| compound | system | theory | remark | mean ICOHP of the intact back bonds to Sn before the modification (surface O bonded to 1 H of the added atoms) [eV] | mean ICOHP of the intact back bonds to Sn after the modification (surface O bonded to 1 H of the added atoms) [eV] |
|---|---|---|---|---|---|
| SnO$_2$(110) (rutile, initially clean) + 3.1 HF(ads) per nm² | A = 1.29 nm² per surface cell | r²SCAN+rVV10 | from a provisional projection; sensitive to the slab's thickness | -6.07 | -4.21 |